First-principles data

trigonal Hf2S6Ti (P-3m1) (ε_biax = +0.8% in the (0001) plane) was studied in PBE+D3(BJ), where its relative change in the (0001) interplanar spacing equals -0.305 %. Within SevenNet-l3i5+D3(BJ) (machine-learned potential), orthorhombic Hf2O6Zr (Immm) is found to have a volume of 10.9 A^3/atom. monoclinic HfSi4Ti3 (P21/m) was studied in PET-OMAD-S (machine-learned potential), where its volume equals 15.1 A^3/atom. Within r2SCAN, Sb7GaAs8 (Pm) is found to have a calculated band gap of 0.00 eV. orthorhombic HfO6PbSr2 (Pmm2) was studied in MACE-MPA-0 (machine-learned potential) (remark: without LO-TO splitting), where its maximum zone-center phonon frequency (no LO-TO splitting) equals 695 cm-1. rhombohedral C5NbTa2W2 (R-3m) (ε_biax = +3% in the (0001) plane) was studied in PET-MAD-S 1.6 (machine-learned potential), where its energy relative to the unstrained structure equals 25.35 meV/atom and its average in-plane stress (σxx + σyy)/2 (tensile > 0) equals 12.69 GPa. PdNiSn2 (P21/m) was studied in r2SCAN (remark: doubtful: it includes the strain energy of another functional's geometry), where its formation energy equals -0.34 eV atom⁻¹. SrCu2O3 (Cmmm) was studied in PBE, where its density of states N(E) averaged over approximately EF ± 0.2 eV equals 0.318 states/eV per atom. trigonal Cd2HgSe3 (P3m1) was studied in PBE (remark: doubtful), where its second-order elastic constant C44 equals 11.55 GPa, its Poisson's ratio from the Hill-averaged bulk and shear moduli equals 0.366, its aggregate compressional wave velocity VP equals 3.185 km s⁻¹, its polycrystalline transverse sound velocity equals 1.462 km s⁻¹ and its Debye temperature derived from elastic moduli equals 157.9 K. HfSiC2 (P3m1) (P3m1 order with 25% unlike pairs) was studied in optB88-vdW, where its volume equals 13.1 A^3/atom. Li2H2OS (Pm) was studied in GW (G0W0@PBE), where its calculated band gap equals 5.34 eV. Within PBEsol, ZrSiSe (P4/nmm) is found to have a second-order elastic constant C44 of 89.35 GPa, a Poisson's ratio from the Hill-averaged bulk and shear moduli of 0.220, an aggregate compressional wave velocity VP of 6.120 km s⁻¹, a polycrystalline transverse sound velocity of 3.669 km s⁻¹ and a Debye temperature derived from elastic moduli of 461.0 K.